First-principles data

Compound & Symmetry & Functional & Result \\
\hline
ScNi6Si6 & P6/mmm & r2SCAN & imaginary part of the interband dielectric function at 3 eV 15; imaginary part of the interband dielectric function at 5 eV 14 \\
SnTiSc2N & P4/mmm, no. 123 & r2SCAN & R(450 nm) 39 %; R(550 nm) 43 %; R(633 nm) 45 %; R(650 nm) 47 % \\